First-principles data

AM05 predicts that GaAl<sub>2</sub>Zr<sub>6</sub>C<sub>3</sub> in C2/m, #12 (remark: doubtful: it includes the strain energy of another functional's geometry) has an energy of mixing from Zr2GaC and Zr2AlC in the R-3m structure of 3.844 meV/atom.
r²SCAN predicts that PbTlKI<sub>4</sub> in Cm, #8 has an energy of formation of -1.15 eV per atom.